La2Nb2N3 (C2/m) was studied in DFT-r2SCAN, where its stiffness matrix element C46 equals -2.0 GPa.
Within DFT-r2SCAN, ZnTa2O6 (Pbcn) is found to have a stiffness matrix element C11 of 265 GPa, a stiffness matrix element C12 of 126 GPa, a stiffness matrix element C13 of 152 GPa, a stiffness matrix element C22 of 253 GPa, a stiffness matrix element C23 of 134 GPa and a stiffness matrix element C33 of 306 GPa.
BaNi9P5 (P63/mmc) was studied in DFT-r2SCAN, where its stiffness matrix element C11 equals 274 GPa, its stiffness matrix element C12 equals 104 GPa, its stiffness matrix element C13 equals 131 GPa, its stiffness matrix element C33 equals 250 GPa and its stiffness matrix element C44 equals 81.5 GPa.
Sr3InP3 (Pnma) was studied in r2SCAN+rVV10, where its stiffness matrix element C11 equals 67.3 GPa, its stiffness matrix element C12 equals 32.1 GPa, its stiffness matrix element C13 equals 28.0 GPa, its stiffness matrix element C22 equals 103 GPa, its stiffness matrix element C23 equals 29.3 GPa and its stiffness matrix element C33 equals 69.8 GPa.
Within DFT-r2SCAN, Pt3Cu7 (C2/m) is found to have a stiffness matrix element C11 of 293 GPa, a stiffness matrix element C12 of 166 GPa, a stiffness matrix element C13 of 124 GPa, a stiffness matrix element C22 of 247 GPa, a stiffness matrix element C23 of 172 GPa and a stiffness matrix element C33 of 291 GPa.
Within DFT-r2SCAN, K2SrP4O12 (I-4) is found to have a stiffness matrix element C16 of -2.3 GPa.
FeRh2Se4 (Cm) was studied in DFT-r2SCAN, where its stiffness matrix element C11 equals 139 GPa, its stiffness matrix element C12 equals 72.1 GPa, its stiffness matrix element C13 equals 53.7 GPa, its stiffness matrix element C22 equals 156 GPa, its stiffness matrix element C23 equals 65.2 GPa and its stiffness matrix element C33 equals 164 GPa.
Within DFT-r2SCAN, ordered Ba0.5Sr1.5Zn (C2/m) is found to have a stiffness matrix element C11 of 22.9 GPa, a stiffness matrix element C12 of 12.4 GPa, a stiffness matrix element C13 of 6.6 GPa, a stiffness matrix element C22 of 20.8 GPa, a stiffness matrix element C23 of 14.0 GPa and a stiffness matrix element C33 of 21.1 GPa.
Within r2SCAN+rVV10, TlInSiS4 (Pnma) (remark: elastically unstable) is found to have a stiffness matrix element C44 of 1.5 GPa, a stiffness matrix element C55 of 10.8 GPa and a stiffness matrix element C66 of -0.7 GPa.
SrMgAsF (P4/nmm) was studied in DFT-r2SCAN, where its stiffness matrix element C11 equals 118 GPa, its stiffness matrix element C12 equals 17.2 GPa, its stiffness matrix element C13 equals 33.8 GPa, its stiffness matrix element C33 equals 73.2 GPa, its stiffness matrix element C44 equals 28.9 GPa and its stiffness matrix element C66 equals 31.9 GPa.
Within DFT-r2SCAN, Sc4AsPSe2 (P2/m) is found to have a stiffness matrix element C11 of 170 GPa, a stiffness matrix element C12 of 46.6 GPa, a stiffness matrix element C13 of 57.0 GPa, a stiffness matrix element C22 of 171 GPa, a stiffness matrix element C23 of 56.9 GPa and a stiffness matrix element C33 of 153 GPa.
Within DFT-r2SCAN, Na2PdF4 (P21/c) is found to have a stiffness matrix element C44 of 17.6 GPa, a stiffness matrix element C55 of 13.8 GPa, a stiffness matrix element C66 of 20.6 GPa, a stiffness matrix element C15 of 1.4 GPa, a stiffness matrix element C25 of 3.7 GPa and a stiffness matrix element C35 of 8.5 GPa.
Within DFT-r2SCAN, CoInGa2 (Cmcm) is found to have a stiffness matrix element C44 of 38.5 GPa, a stiffness matrix element C55 of 81.6 GPa and a stiffness matrix element C66 of 66.0 GPa.
CoMnSc2O6 (P21/c) was studied in r2SCAN+U, where its stiffness matrix element C11 equals 333 GPa, its stiffness matrix element C12 equals 149 GPa, its stiffness matrix element C13 equals 123 GPa, its stiffness matrix element C22 equals 414 GPa, its stiffness matrix element C23 equals 155 GPa and its stiffness matrix element C33 equals 202 GPa.
V2Ir3Pt3 (Pm) was studied in DFT-r2SCAN, where its stiffness matrix element C11 equals 492 GPa, its stiffness matrix element C12 equals 212 GPa, its stiffness matrix element C13 equals 196 GPa, its stiffness matrix element C22 equals 520 GPa, its stiffness matrix element C23 equals 193 GPa and its stiffness matrix element C33 equals 508 GPa.
Within r2SCAN+rVV10, C20H16MnN6O10 (P-1) is found to have a stiffness matrix element C44 of 28.1 GPa, a stiffness matrix element C55 of 5.0 GPa, a stiffness matrix element C66 of 6.6 GPa, a stiffness matrix element C14 of 3.2 GPa, a stiffness matrix element C15 of 0.1 GPa and a stiffness matrix element C16 of -2.9 GPa.